Calculated properties

crystal  space group  case  method  remark  result
Zr2S3Se  P3m1  on the lattice of Mo2S3Se  PBE+D3(BJ)  -  mean nearest-neighbor separation 2.509 Å; mean bond length between the Zr site and its 6 nearest neighbours 2.529 Å
rhombohedral BiSb3SeTe5  No. 160  uniaxial ε_[1-100] = +3%, ε⊥ = 0  PBE+D3(BJ)  -  mean nearest-neighbor separation 3.021 Å; distance from antimony to the closest atom in its first coordination shell 2.850 Å; longest Sb bond length in the first coordination shell 3.209 Å
Hf2ZrNbO8  Pmm2  +1.6% biaxial strain in the (001) plane, other dimensions held  PBEsol  -  mean nearest-neighbor separation 2.068 Å; distance from niobium to the closest atom in its first coordination shell 2.044 Å; longest Nb bond length in the first coordination shell 2.045 Å
monoclinic Pd2Ni2SiGe3  No. 6  +3% biaxial strain in (001), no Poisson relaxation  PBEsol  -  mean nearest-neighbor separation 2.399 Å; distance from palladium to the closest atom in its first coordination shell 2.477 Å; longest Pd bond length in the first coordination shell 3.046 Å
rhombohedral Li2TaNbO6  No. 146  +3% biaxial strain in (0001), no Poisson relaxation  PBE  -  mean nearest-neighbor separation 1.971 Å; distance from niobium to the closest atom in its first coordination shell 1.902 Å; longest Nb bond length in the first coordination shell 2.155 Å
trigonal HfSnS2Se2  No. 156  +3% biaxial strain in (0001), no Poisson relaxation  PBE+D3(BJ)  -  mean nearest-neighbor separation 2.640 Å; distance from sulfur to the closest atom in its first coordination shell 2.571 Å; longest S bond length in the first coordination shell 2.633 Å
trigonal In2Ga4As5Sb  No. 156  uniaxial ε_[11-20] = +2%, ε⊥ = 0  r2SCAN  -  mean nearest-neighbor separation 2.530 Å; distance from indium to the closest atom in its first coordination shell 2.607 Å; longest In bond length in the first coordination shell 2.734 Å
BaSrTi2O6  P4/mmm  +3% biaxial strain in the (001) plane, other dimensions held  PBEsol  -  mean nearest-neighbor separation 2.165 Å; distance from oxygen to the closest atom in its first coordination shell 1.969 Å; longest O bond length in the first coordination shell 2.031 Å
trigonal Sn2S2SeTe  No. 156  +2% biaxial strain in (0001), no Poisson relaxation  PBE+D3(BJ)  -  mean nearest-neighbor separation 2.714 Å; distance from sulfur to the closest atom in its first coordination shell 2.649 Å; longest S bond length in the first coordination shell 2.649 Å
Ca2YTaF12  C222  on the lattice of Sr2YTaF12  PBEsol  -  mean nearest-neighbor separation 2.100 Å; mean bond length between the Ca site and its 10 nearest neighbours 2.651 Å
tetragonal LaGe2TaO8  No. 119  at the lattice parameters of LaSi2TaO8  PBE  -  mean nearest-neighbor separation 1.818 Å; mean bond length between the Ge site and its 4 nearest neighbours 1.743 Å
orthorhombic In2ClBr  No. 38  at the lattice parameters of Li2ClBr  PBEsol  -  mean nearest-neighbor separation 2.747 Å; mean distance between the In site and its first-shell neighbors 2.763 Å
Hf2ZrS2Se4  -  sheet, -1% biaxial strain in its plane  PBE  -  mean nearest-neighbor separation 2.605 Å; thickness between the outermost atoms 3.277 Å; distance from hafnium to the closest atom in its first coordination shell 2.534 Å; longest Hf bond length in the first coordination shell 2.696 Å
Sc4In2AlN7  R3m  +1.5% uniaxial strain along [0001], other dimensions held  PBE  -  mean nearest-neighbor separation 2.247 Å; distance from aluminum to the closest atom in its first coordination shell 2.158 Å; longest Al bond length in the first coordination shell 2.178 Å
tetragonal CaPbRu2O6  No. 121  at the lattice parameters of SrPbRu2O6  PBEsol  -  mean nearest-neighbor separation 2.088 Å; mean bond length between the Ca site and its 8 nearest neighbours 2.582 Å
Ge3Si3N8  Cc  +2% biaxial strain in the (100) plane, other dimensions held  PBE  -  mean nearest-neighbor separation 1.785 Å; distance from nitrogen to the closest atom in its first coordination shell 1.745 Å; longest N bond length in the first coordination shell 1.910 Å
rhombohedral Sn2SSe  No. 166  at the lattice parameters of Ge2SSe  PBE  -  mean nearest-neighbor separation 2.753 Å; mean bond length between the Sn site and its 6 nearest neighbours 2.775 Å
rhombohedral Y3ScO6  No. 146  +1% biaxial strain in (10-10), no Poisson relaxation  PBEsol  -  mean nearest-neighbor separation 2.170 Å; distance from oxygen to the closest atom in its first coordination shell 2.105 Å; longest O bond length in the first coordination shell 2.358 Å
RbLaHfZrO6  Cm  +4.5% shear strain between [010] and [001]  PBE  -  mean nearest-neighbor separation 2.194 Å; distance from hafnium to the closest atom in its first coordination shell 2.051 Å; longest Hf bond length in the first coordination shell 2.141 Å
orthorhombic PtZnSn8  No. 21  at the lattice parameters of NiZnSn8  PBE  -  mean nearest-neighbor separation 2.826 Å; mean bond length between the Pt site and its 8 nearest neighbours 2.822 Å
trigonal TaWMoS6  No. 156  +1.5% biaxial strain in (0001), no Poisson relaxation  r2SCAN+D3(BJ)  -  mean nearest-neighbor separation 2.435 Å; distance from tungsten to the closest atom in its first coordination shell 2.427 Å; longest W bond length in the first coordination shell 2.428 Å
Hf2ZrSe3Te3  P3m1  +1% biaxial strain in the (0001) plane, other dimensions held  PBE+D3(BJ)  -  mean nearest-neighbor separation 2.748 Å; distance from tellurium to the closest atom in its first coordination shell 2.890 Å; longest Te bond length in the first coordination shell 2.909 Å
monoclinic Na2Be2O3  No. 14  shear strain of +1.12% between the [001] and [010] directions  PBEsol  -  mean nearest-neighbor separation 1.800 Å; distance from sodium to the closest atom in its first coordination shell 2.190 Å; longest Na bond length in the first coordination shell 2.314 Å
monoclinic Pb2SSe  No. 11  uniaxial ε_[001] = +2.4%, ε⊥ = 0  PBE  -  mean nearest-neighbor separation 3.046 Å; distance from lead to the closest atom in its first coordination shell 3.008 Å; longest Pb bond length in the first coordination shell 3.156 Å
monoclinic TiV2NbO8  No. 6  shear strain of +4.5% between the [010] and [100] directions  PBE  -  mean nearest-neighbor separation 1.861 Å
Ge2MoCrTe6  -  2D sheet, in-plane εxx = εyy = -2%  PBE  -  mean nearest-neighbor separation 2.615 Å; thickness between the outermost atoms 3.585 Å; distance from germanium to the closest atom in its first coordination shell 2.419 Å; longest Ge bond length in the first coordination shell 2.617 Å
CaPdOS  Pmmm  on the lattice of CaCuOS  PBE  -  mean nearest-neighbor separation 2.261 Å; mean bond length between the Pd site and its 4 nearest neighbours 2.134 Å
cubic ScN  No. 216  at the lattice parameters of InN  PBE  -  mean nearest-neighbor separation 2.188 Å; mean bond length between the Sc site and its 4 nearest neighbours 2.188 Å
InN  -  +1.5% biaxial strain in (0001), no Poisson relaxation  PBE  -  mean nearest-neighbor separation 2.203 Å; distance from nitrogen to the closest atom in its first coordination shell 2.203 Å; longest N bond length in the first coordination shell 2.204 Å
Bi5SbS9  -  2D sheet, in-plane εxx = εyy = +3%  PBE  -  mean nearest-neighbor separation 2.758 Å; thickness between the outermost atoms 6.397 Å; distance from antimony to the closest atom in its first coordination shell 2.578 Å; longest Sb bond length in the first coordination shell 2.578 Å
WS2  -  2D sheet, uniaxial strain εyy = +0.8%, y in-plane and ⊥ shortest lattice vector  PBE  -  mean nearest-neighbor separation 2.420 Å; thickness between the outermost atoms 3.136 Å; distance from tungsten to the closest atom in its first coordination shell 2.420 Å; longest W bond length in the first coordination shell 2.426 Å; in-plane transverse strain -0.169 %
SiPd  F-43m  -  PBEsol  doubtful  mean nearest-neighbor separation 2.331 Å; a-axis length 5.383 Å; mean bond length between the Pd site and its 4 nearest neighbours 2.331 Å